Calculated properties

formula; system; theory; remark; formation energy (charge +1) [eV]
oxygen vacancy near the interface of silicon (001) with Al2O3; 6.7 Å into the amorphous Al2O3 from interface 1, the upper (001) face of Si against Al2O3, at a site bonded to 3 Al, Fermi level at the VBM of Si, against O2 molecules; HISS; "one site in one model; includes a wider rearrangement of the stack; not converged with the cell's size; not checked against measurements"; 5.22